Computed values

crystal  space group  theory  result
Ni2 Sn1 Ti2  #136  r²SCAN  interband contribution to ε_2 at 0.5 eV 50; interband contribution to ε_2 at 0.75 eV 52; interband contribution to ε_2 at 1 eV 45; interband contribution to ε_2 at 1.25 eV 38; interband contribution to ε_2 at 1.5 eV 38; interband contribution to ε_2 at 2 eV 27
Cd1 O6 Os1 Ra2  #225  r²SCAN  V/N 14.9 Å3/atom